First-principles data

Crystal & System & Method & Remark & Vacuum level step across the film (positive-polarization side minus negative-polarization side) [eV] \\
\hline
isolated slab with 8 metal-atom layers built from bulk ferroelectric Pca21 ZrO2 in the (011) orientation & c-axis polarization, 38 Å² cell, 3 H2O added to each surface, 1 H⁺ relocated from the positively poled to the negatively poled surface & LDA on r2SCAN+rVV10 geometries & not checked against measurements; some molecules are loosely bound and turn easily; sensitive to the arrangement of H & -0.30 \\
isolated slab with 8 metal-atom layers built from bulk ferroelectric Pca21 HfO2 in the (011) orientation & c as polar axis, positive polar surface functionalized with NH2⁻ and negative one with H⁺, areal density 1 per 37 Å² each & PBEsol on r2SCAN+rVV10 geometries & not checked against measurements; sensitive to the arrangement of H & 0.83 \\
isolated slab with 6 metal-atom layers built from bulk ferroelectric Pca21 Hf0.5Zr0.5O2 in the (001) orientation & c is the polar axis, cation planes alternate between Hf and Zr, top and bottom surfaces each gain 4 H2O per cell (26 Å²), face names follow the as-cut polarization & r2SCAN+rVV10 & not checked against measurements; the film left that phase as it relaxed, and what it became depends on the search; some molecules are loosely bound and turn easily; sensitive to the arrangement of H & 0.01 \\